With HSE06 ΔSCF on r2SCAN+rVV10 geometries, we obtain for a Sn atom (bonded to 4 N, and to O of the surface) of intact adsorbed Sn(NMe2)4 on dried amorphous SiO2, with strained, exposed Si and 1.4 free OH per nm² (coverage 0.69 per nm²) (remark: not checked against measurements; one small patch, and a learned potential made the glass; the surface is metastable, as it has a lower form) a Sn 3d5/2 binding-energy shift from the gas-phase Sn(NMe2)4 reference (Sn bonded to 4 N) of 1.45 eV.